Calculated properties

1. Al vacancy near the Si3N4/polar-Al0.25Ga0.75N interfaces, 3.2 Å into the Al0.25Ga0.75N from interface 1, the metal face, (0001), of Al0.25Ga0.75N against Si3N4, at a site bonded to 4 N: TASK (remark: one site in one model; a broken-symmetry spin state; the same calculation in HSE06 missed its lab check) ε(+1/0) − E_VBM, Al0.25Ga0.75N 0.28 eV
2. Ga substituting for Si near the SiO2/Al0.25Ga0.75N interfaces on both polar faces, 2.3 Å into the amorphous SiO2 from interface 1, the metal face, (0001), of Al0.25Ga0.75N against SiO2, at a site bonded to 4 O: HSE (remark: one site in one model; a metastable level; includes a wider rearrangement of the stack; this method missed its lab check) ε(0/-1) − E_VBM, Al0.25Ga0.75N 0.25 eV, trap depth below the Al0.25Ga0.75N conduction band edge, 0/-1 transition 3.47 eV, E_t − E_v (0/-1), a-SiO2 1.25 eV, (0/-1) charge transition level below the CBM of amorphous SiO2 6.22 eV